{"formula": "hexagonal samarium cobalt boride SmCo3B2", "sg": "P6/mmm", "xc": "OFR2", "magnetization M [μB per atom]": 1.00, "measured": "saturation moment per atom 0.02 μB"}
{"formula": "rhombohedral sodium mercury manganese chloride Na2HgMnCl6", "sg": "R3", "xc": "PET-OMat-S (machine-learned potential)", "elastic stiffness constant C44 [GPa]": 6.09, "Poisson's ratio (Voigt–Reuss–Hill average)": 0.401, "aggregate compressional wave velocity VP [km/s]": 3.368, "transverse acoustic velocity vT in polycrystalline form [km/s]": 1.372, "Debye temperature from elastic constants [K]": 158.6}
{"formula": "trigonal ScPbIO6", "sg": "P312", "xc": "DFT (LDA)", "mean atomic volume [Å3/atom]": 14.2}
{"formula": "tetragonal Ti-Au-In compound Ti3AuIn2", "sg": "P4/mmm", "case": "-3% biaxial strain in the (001) plane", "xc": "DFT-r2SCAN", "remark": "doubtful", "strain energy per atom [meV/atom]": 16.51}